Formula; Space group; Case; Method; Remark; Result
Mg₂Sc₂Au₃Zn; P4̄m2; neutral gold antisite on the zinc site (Au_{Zn}), 32-atom cell, from the pure elements; MACE-MPA-0 (machine-learned potential); -; formation energy -0.85 eV
SrVO₃; P2₁/m; (010) face, 5.9 Å film; r2SCAN+D3(BJ)-ATM; -; largest spin moment on one atom 0.825 μB
GaAlS₃; R32; selenium on the sulfur site (Se_{S}) (site 1 of 2), 1 in 24; CAM-B3LYP; -; "computed widest gap near the Fermi level 5.113 eV; computed gap between filled and empty levels 5.113 eV"
Ca₅TaN₄F₂; Amm2; neutral vacancy on the calcium sublattice (V_{Ca}) (5-fold site), 36-atom cell, from the pure elements; r2SCAN+SOC; doubtful: it includes the strain energy of another functional's geometry; formation energy -0.70 eV